Computed values

DFT (r2SCAN) run on calcium palladium germanide Ca4Pd4Ge3 [C2/c, monoclinic] finished: ωp = 2.64 eV, √⟨v_F²⟩ = 3.81 ×10⁵ m/s, product of electrical resistivity ρ and carrier mean free path λ = 29.1 ×10⁻¹⁶ Ω m², lowest Drude plasma frequency = 2.29 eV, Drude plasma energy (maximum over directions) = 3.10 eV, resistivity–mean free path product along the best axis = 21.4 ×10⁻¹⁶ Ω m²
DFT (r2SCAN) run on Sr2CuAg2 [C2/m] finished: ωp = 3.51 eV, √⟨v_F²⟩ = 5.10 ×10⁵ m/s, product of electrical resistivity ρ and carrier mean free path λ = 23.0 ×10⁻¹⁶ Ω m², lowest Drude plasma frequency = 3.22 eV, Drude plasma energy (maximum over directions) = 3.93 eV, resistivity–mean free path product along the best axis = 20.1 ×10⁻¹⁶ Ω m²
DFT (r2SCAN) run on DyRhZn intermetallic [Pnma, orthorhombic] finished: ωp = 3.97 eV, √⟨v_F²⟩ = 4.97 ×10⁵ m/s, product of electrical resistivity ρ and carrier mean free path λ = 16.7 ×10⁻¹⁶ Ω m², lowest Drude plasma frequency = 3.03 eV, Drude plasma energy (maximum over directions) = 4.57 eV, resistivity–mean free path product along the best axis = 12.0 ×10⁻¹⁶ Ω m²
DFT (r2SCAN) run on Ca2ScIrO6 [P21/c] finished: ωp = 1.76 eV, √⟨v_F²⟩ = 2.06 ×10⁵ m/s, product of electrical resistivity ρ and carrier mean free path λ = 35.7 ×10⁻¹⁶ Ω m², lowest Drude plasma frequency = 1.61 eV, Drude plasma energy (maximum over directions) = 1.88 eV, resistivity–mean free path product along the best axis = 31.5 ×10⁻¹⁶ Ω m²
DFT (r2SCAN) run on La2Cu2In3 intermetallic [C2/m, monoclinic] finished: ωp = 3.04 eV, √⟨v_F²⟩ = 3.88 ×10⁵ m/s, product of electrical resistivity ρ and carrier mean free path λ = 22.8 ×10⁻¹⁶ Ω m², lowest Drude plasma frequency = 2.77 eV, Drude plasma energy (maximum over directions) = 3.22 eV, resistivity–mean free path product along the best axis = 21.0 ×10⁻¹⁶ Ω m²
DFT (r2SCAN) run on LaY3P4 [Cmmm] finished: ωp = 1.13 eV, √⟨v_F²⟩ = 4.32 ×10⁵ m/s, product of electrical resistivity ρ and carrier mean free path λ = 175 ×10⁻¹⁶ Ω m², lowest Drude plasma frequency = 1.08 eV, Drude plasma energy (maximum over directions) = 1.23 eV, resistivity–mean free path product along the best axis = 153 ×10⁻¹⁶ Ω m²
DFT (r2SCAN) run on copper aluminum germanide Cu6AlGe [Pmm2, orthorhombic] finished: ωp = 7.20 eV, √⟨v_F²⟩ = 9.29 ×10⁵ m/s, product of electrical resistivity ρ and carrier mean free path λ = 9.22 ×10⁻¹⁶ Ω m², lowest Drude plasma frequency = 6.49 eV, Drude plasma energy (maximum over directions) = 8.20 eV, resistivity–mean free path product along the best axis = 7.60 ×10⁻¹⁶ Ω m²
DFT (r2SCAN) run on scandium copper germanide Sc2CuGe2 [C2/m, monoclinic] finished: ωp = 2.69 eV, √⟨v_F²⟩ = 3.36 ×10⁵ m/s, product of electrical resistivity ρ and carrier mean free path λ = 25.3 ×10⁻¹⁶ Ω m², lowest Drude plasma frequency = 2.22 eV, Drude plasma energy (maximum over directions) = 3.15 eV, resistivity–mean free path product along the best axis = 19.2 ×10⁻¹⁶ Ω m²
DFT (r2SCAN) run on Mg6Ag2Zn [Immm] finished: ωp = 5.10 eV, √⟨v_F²⟩ = 8.29 ×10⁵ m/s, product of electrical resistivity ρ and carrier mean free path λ = 17.1 ×10⁻¹⁶ Ω m², lowest Drude plasma frequency = 4.72 eV, Drude plasma energy (maximum over directions) = 5.58 eV, resistivity–mean free path product along the best axis = 14.8 ×10⁻¹⁶ Ω m²
DFT (r2SCAN) run on Mn7B3 [P63mc] finished: ωp = 1.74 eV, √⟨v_F²⟩ = 1.50 ×10⁵ m/s, product of electrical resistivity ρ and carrier mean free path λ = 27.0 ×10⁻¹⁶ Ω m², lowest Drude plasma frequency = 1.49 eV, Drude plasma energy (maximum over directions) = 2.16 eV, resistivity–mean free path product along the best axis = 17.9 ×10⁻¹⁶ Ω m²
DFT (r2SCAN) run on platinum indium silicide Pt5InSi [P4/mmm, tetragonal] finished: ωp = 4.61 eV, √⟨v_F²⟩ = 5.51 ×10⁵ m/s, product of electrical resistivity ρ and carrier mean free path λ = 14.3 ×10⁻¹⁶ Ω m², lowest Drude plasma frequency = 4.25 eV, Drude plasma energy (maximum over directions) = 4.79 eV, resistivity–mean free path product along the best axis = 13.6 ×10⁻¹⁶ Ω m²
DFT (r2SCAN) run on SrCo2Al5 intermetallic [Immm, orthorhombic] finished: ωp = 3.51 eV, √⟨v_F²⟩ = 3.73 ×10⁵ m/s, product of electrical resistivity ρ and carrier mean free path λ = 16.1 ×10⁻¹⁶ Ω m², lowest Drude plasma frequency = 2.48 eV, Drude plasma energy (maximum over directions) = 4.62 eV, resistivity–mean free path product along the best axis = 9.58 ×10⁻¹⁶ Ω m²
DFT (r2SCAN) run on YbCuPb [P63/mmc] finished: ωp = 3.93 eV, √⟨v_F²⟩ = 4.25 ×10⁵ m/s, product of electrical resistivity ρ and carrier mean free path λ = 13.9 ×10⁻¹⁶ Ω m², lowest Drude plasma frequency = 3.20 eV, Drude plasma energy (maximum over directions) = 5.10 eV, resistivity–mean free path product along the best axis = 8.75 ×10⁻¹⁶ Ω m²
DFT (r2SCAN) run on Rb2TaI6O18 [R-3, rhombohedral] finished: ωp = 1.17 eV, √⟨v_F²⟩ = 1.90 ×10⁵ m/s, product of electrical resistivity ρ and carrier mean free path λ = 71.3 ×10⁻¹⁶ Ω m², lowest Drude plasma frequency = 0.78 eV, Drude plasma energy (maximum over directions) = 1.32 eV, resistivity–mean free path product along the best axis = 56.5 ×10⁻¹⁶ Ω m²
DFT (r2SCAN) run on Sc3CuAl [Cmcm] finished: ωp = 2.73 eV, √⟨v_F²⟩ = 2.90 ×10⁵ m/s, product of electrical resistivity ρ and carrier mean free path λ = 21.4 ×10⁻¹⁶ Ω m², lowest Drude plasma frequency = 1.78 eV, Drude plasma energy (maximum over directions) = 3.11 eV, resistivity–mean free path product along the best axis = 16.9 ×10⁻¹⁶ Ω m²
DFT (r2SCAN) run on Nb2V5W2 intermetallic [P-1, triclinic] finished: ωp = 3.96 eV, √⟨v_F²⟩ = 2.98 ×10⁵ m/s, product of electrical resistivity ρ and carrier mean free path λ = 10.3 ×10⁻¹⁶ Ω m², lowest Drude plasma frequency = 3.49 eV, Drude plasma energy (maximum over directions) = 4.42 eV, resistivity–mean free path product along the best axis = 8.40 ×10⁻¹⁶ Ω m²
DFT (r2SCAN) run on CoCu2Al3 intermetallic [P4/mmm, tetragonal] finished: ωp = 5.99 eV, √⟨v_F²⟩ = 10.2 ×10⁵ m/s, product of electrical resistivity ρ and carrier mean free path λ = 14.5 ×10⁻¹⁶ Ω m², lowest Drude plasma frequency = 5.11 eV, Drude plasma energy (maximum over directions) = 6.38 eV, resistivity–mean free path product along the best axis = 12.9 ×10⁻¹⁶ Ω m²
DFT (r2SCAN) run on nickel boride Ni5B3 [I4/mcm, tetragonal] finished: ωp = 3.49 eV, √⟨v_F²⟩ = 2.94 ×10⁵ m/s, product of electrical resistivity ρ and carrier mean free path λ = 12.7 ×10⁻¹⁶ Ω m², lowest Drude plasma frequency = 2.80 eV, Drude plasma energy (maximum over directions) = 3.79 eV, resistivity–mean free path product along the best axis = 11.0 ×10⁻¹⁶ Ω m²
DFT (r2SCAN) run on ScZrCu intermetallic [Fmmm, orthorhombic] finished: ωp = 2.56 eV, √⟨v_F²⟩ = 3.17 ×10⁵ m/s, product of electrical resistivity ρ and carrier mean free path λ = 25.2 ×10⁻¹⁶ Ω m², lowest Drude plasma frequency = 2.27 eV, Drude plasma energy (maximum over directions) = 2.83 eV, resistivity–mean free path product along the best axis = 21.8 ×10⁻¹⁶ Ω m²
DFT (r2SCAN) run on Zr3GeO [Cmcm, orthorhombic] finished: ωp = 2.98 eV, √⟨v_F²⟩ = 4.06 ×10⁵ m/s, product of electrical resistivity ρ and carrier mean free path λ = 25.0 ×10⁻¹⁶ Ω m², lowest Drude plasma frequency = 2.02 eV, Drude plasma energy (maximum over directions) = 3.57 eV, resistivity–mean free path product along the best axis = 19.0 ×10⁻¹⁶ Ω m²
DFT (r2SCAN) run on Yb2YSbO6 [P21/c] finished: ωp = 0.48 eV, √⟨v_F²⟩ = 0.93 ×10⁵ m/s, product of electrical resistivity ρ and carrier mean free path λ = 349 ×10⁻¹⁶ Ω m², lowest Drude plasma frequency = 0.43 eV, Drude plasma energy (maximum over directions) = 0.51 eV, resistivity–mean free path product along the best axis = 321 ×10⁻¹⁶ Ω m²
DFT (r2SCAN) run on Ag3O2F2 [C2/m, monoclinic] finished: ωp = 1.41 eV, √⟨v_F²⟩ = 2.32 ×10⁵ m/s, product of electrical resistivity ρ and carrier mean free path λ = 60.9 ×10⁻¹⁶ Ω m², lowest Drude plasma frequency = 0.86 eV, Drude plasma energy (maximum over directions) = 1.91 eV, resistivity–mean free path product along the best axis = 33.4 ×10⁻¹⁶ Ω m²
DFT (r2SCAN) run on Ti5NbCo6 intermetallic [Immm, orthorhombic] finished: ωp = 3.45 eV, √⟨v_F²⟩ = 3.00 ×10⁵ m/s, product of electrical resistivity ρ and carrier mean free path λ = 14.3 ×10⁻¹⁶ Ω m², lowest Drude plasma frequency = 3.32 eV, Drude plasma energy (maximum over directions) = 3.64 eV, resistivity–mean free path product along the best axis = 13.0 ×10⁻¹⁶ Ω m²
DFT (r2SCAN) run on V2Pt9Al [P4/mmm] finished: ωp = 3.54 eV, √⟨v_F²⟩ = 3.62 ×10⁵ m/s, product of electrical resistivity ρ and carrier mean free path λ = 15.6 ×10⁻¹⁶ Ω m², lowest Drude plasma frequency = 2.43 eV, Drude plasma energy (maximum over directions) = 3.98 eV, resistivity–mean free path product along the best axis = 12.6 ×10⁻¹⁶ Ω m²
DFT (r2SCAN) run on B33 NiHf [Cmcm, orthorhombic] finished: ωp = 3.84 eV, √⟨v_F²⟩ = 4.06 ×10⁵ m/s, product of electrical resistivity ρ and carrier mean free path λ = 14.5 ×10⁻¹⁶ Ω m², lowest Drude plasma frequency = 3.56 eV, Drude plasma energy (maximum over directions) = 4.23 eV, resistivity–mean free path product along the best axis = 11.9 ×10⁻¹⁶ Ω m²
DFT (r2SCAN) run on CaLaRu2Ge2 [P4mm] finished: ωp = 2.65 eV, √⟨v_F²⟩ = 2.96 ×10⁵ m/s, product of electrical resistivity ρ and carrier mean free path λ = 22.6 ×10⁻¹⁶ Ω m², lowest Drude plasma frequency = 2.61 eV, Drude plasma energy (maximum over directions) = 2.66 eV, resistivity–mean free path product along the best axis = 22.0 ×10⁻¹⁶ Ω m²
DFT (r2SCAN) run on BaPt5Ga3 intermetallic [Cmcm, orthorhombic] finished: ωp = 3.25 eV, √⟨v_F²⟩ = 4.65 ×10⁵ m/s, product of electrical resistivity ρ and carrier mean free path λ = 23.2 ×10⁻¹⁶ Ω m², lowest Drude plasma frequency = 2.89 eV, Drude plasma energy (maximum over directions) = 3.64 eV, resistivity–mean free path product along the best axis = 18.2 ×10⁻¹⁶ Ω m²
DFT (r2SCAN) run on niobium ruthenium silicide Nb2Ru5Si [Pbam, orthorhombic] finished: ωp = 3.50 eV, √⟨v_F²⟩ = 3.58 ×10⁵ m/s, product of electrical resistivity ρ and carrier mean free path λ = 15.2 ×10⁻¹⁶ Ω m², lowest Drude plasma frequency = 2.80 eV, Drude plasma energy (maximum over directions) = 3.85 eV, resistivity–mean free path product along the best axis = 11.6 ×10⁻¹⁶ Ω m²
DFT (r2SCAN) run on Zr2Au3Al5 intermetallic [Cmc21, orthorhombic] finished: ωp = 1.50 eV, √⟨v_F²⟩ = 2.40 ×10⁵ m/s, product of electrical resistivity ρ and carrier mean free path λ = 58.4 ×10⁻¹⁶ Ω m², lowest Drude plasma frequency = 0.91 eV, Drude plasma energy (maximum over directions) = 1.81 eV, resistivity–mean free path product along the best axis = 39.4 ×10⁻¹⁶ Ω m²
DFT (r2SCAN) run on barium calcium gold germanide BaCaAu2Ge2 [P-3m1, trigonal] finished: ωp = 3.42 eV, √⟨v_F²⟩ = 5.03 ×10⁵ m/s, product of electrical resistivity ρ and carrier mean free path λ = 22.5 ×10⁻¹⁶ Ω m², lowest Drude plasma frequency = 3.01 eV, Drude plasma energy (maximum over directions) = 3.61 eV, resistivity–mean free path product along the best axis = 20.9 ×10⁻¹⁶ Ω m²
DFT (r2SCAN) run on HfZr2Ir3 [Immm] finished: ωp = 3.72 eV, √⟨v_F²⟩ = 5.72 ×10⁵ m/s, product of electrical resistivity ρ and carrier mean free path λ = 21.1 ×10⁻¹⁶ Ω m², lowest Drude plasma frequency = 2.55 eV, Drude plasma energy (maximum over directions) = 4.39 eV, resistivity–mean free path product along the best axis = 15.5 ×10⁻¹⁶ Ω m²
DFT (r2SCAN) run on Sc4GeSbTe2 [P2/m, monoclinic] finished: ωp = 3.25 eV, √⟨v_F²⟩ = 5.59 ×10⁵ m/s, product of electrical resistivity ρ and carrier mean free path λ = 26.5 ×10⁻¹⁶ Ω m², lowest Drude plasma frequency = 3.07 eV, Drude plasma energy (maximum over directions) = 3.39 eV, resistivity–mean free path product along the best axis = 25.3 ×10⁻¹⁶ Ω m²